{"formula": "(100)-oriented Si0.5Ge0.5 in the 2×1 dimer reconstruction with one chemisorbed Cl at every dimer atom", "case": "Cl atom (bonded to Si of the surface; Cl-surface Si 2.06 Å) of reacted Cl2 (split into 2 × Cl (on Si)), adsorbate coverage of 0.82 per nm²", "xc": "r2SCAN on r2SCAN+rVV10 geometries", "remark": "one random arrangement of the alloy; other products may be lower", "Cl Bader charge (ground state) [e]": -0.72, "atoms-in-molecules (AIM) charge on Cl with the core vacancy present and its charge counted [e]": -0.02, "number of electrons gained by the adsorbate on core-hole formation from Bader analysis, which overestimates the charge transfer": 0.32}
{"formula": "hydroxylated monoclinic HfO2(-111), with 2.3 terminal OH, 2.3 bridging OH and 2.3 H2O per nm²", "case": "Cl atom (bonded to Hf, and to Hf of the surface) of intact adsorbed HfCl4, coverage 0.76 per nm²", "xc": "r2SCAN on r2SCAN+rVV10 geometries", "remark": "a bond of the surface opens", "Cl Bader charge (ground state) [e]": -0.69, "atoms-in-molecules (AIM) charge on Cl with the core vacancy present and its charge counted [e]": 0.01, "number of electrons gained by the adsorbate on core-hole formation from Bader analysis, which overestimates the charge transfer": 0.19}